Task: estimate the r2SCAN+rVV10 with HSE06 band edges result for F-43m BN(110) on P42/mnm GeO2(110).
Answer: ΔE_v (BN relative to GeO₂) 2.35 eV and ΔE_c (BN relative to GeO₂) 4.39 eV

Task: estimate the r2SCAN result for Ba(BF4)2 (P-4n2).
Answer: total magnetic moment per atom 0.00 μ_B/atom

Q: What does r2SCAN+rVV10 give for 4H SiC(0001)A with a Ti₂GaN(0001) overlayer, coincidence cell 2 (remark: this method failed a lab check: work of separation)?
A: The ideal work of separation (W_sep) is 5.46 J m-2.

Q: What does r2SCAN+rVV10 give for GaSb(100) with a NdGa₂(101̄2) overlayer?
A: The shortest interfacial contact distance is 2.48 angstrom and the interface dipole potential is -1.18 eV.

Task: estimate the r2SCAN+rVV10 result for Pnma Ir2Si(010) on R-3m B(01-12) (remark: this method failed a lab check: work of separation).
Answer: ideal work of separation (W_sep) 3.47 J m-2

Q: What does r2SCAN+rVV10 give for hexagonal GaN(0001)B with a CaF₂(111) overlayer, coincidence cell 2?
A: The ideal work of separation (W_sep) is 1.00 J m-2, the shortest interfacial contact distance is 2.15 angstrom and the interface dipole potential is -1.72 eV.

Q: What does r2SCAN+rVV10 give for Mo(110)/W₂C(111)?
A: The separation work is 4.64 J m-2, the work of adhesion W_ad (at most 2γ_metal) is 4.64 J m-2, the contact angle (CA) is 67.9 ° and the equilibrium interfacial distance d_0 is 1.64 angstrom.

Q: What does r2SCAN+rVV10 give for P-6m2 WN(0001) on Pm-3n Nb3Au(111)?
A: The ideal work of separation (W_sep) is 5.74 J m-2, the shortest interfacial contact distance is 2.64 angstrom and the interfacial contact potential is 1.41 eV.

Q: What does r2SCAN+rVV10 with HSE06 band edges give for P63/mmc La(0001) on Fm-3m CdF2(111) (remark: this method failed a lab check: a barrier's change between two metals on one substrate)?
A: The electron injection barrier is 0.484 eV and the hole injection barrier is 4.74 eV.

Q: What does r2SCAN+rVV10 with HSE06 band edges give for Fm-3m NaBr(100) on I-42d MgSiAs2(101), fit 2?
A: The ΔE_v (NaBr relative to MgSiAs₂) is -2.68 eV and the ΔE_c (NaBr relative to MgSiAs₂) is 0.898 eV.

Q: What does r2SCAN+rVV10 with HSE06 band edges give for P63/mmc Ti(0001) on Pm-3m CsBr(110) (remark: this method failed a lab check: a barrier's change between two metals on one substrate)?
A: The electron injection barrier is 0.845 eV and the hole injection barrier is 4.72 eV.

Task: estimate the r2SCAN+rVV10 with HSE06 band edges result for ZnSe(100)/Cu₂CdGeSe₄(001).
Answer: ΔE_v (ZnSe relative to Cu₂CdGeSe₄) 0.0128 eV and ΔE_c (ZnSe relative to Cu₂CdGeSe₄) 1.53 eV

Task: estimate the r2SCAN+rVV10 with HSE06 band edges result for KF(100)/BaO₂(001).
Answer: ΔE_v (KF relative to BaO₂) -3.55 eV and ΔE_c (KF relative to BaO₂) 0.993 eV

Q: What does HSE06 with r2SCAN's spin-orbit shift give for monolayer MoSe₂ stacked on monolayer HfSeS?
A: The calculated bandgap of HfSeS is 1.41 eV and the calculated bandgap of MoSe₂ is 1.79 eV.

Task: estimate the r2SCAN+rVV10 result for SiC(110) [F4̄3m] with a KCl(100) overlayer, coincidence cell 2.
Answer: ideal work of separation (W_sep) 0.628 J m-2, shortest interfacial contact distance 2.30 angstrom and interface dipole potential -2.41 eV

Task: estimate the r2SCAN+rVV10 result for Cr(110)/LaAlO₃(112̄0).
Answer: equilibrium interfacial distance d_0 1.48 angstrom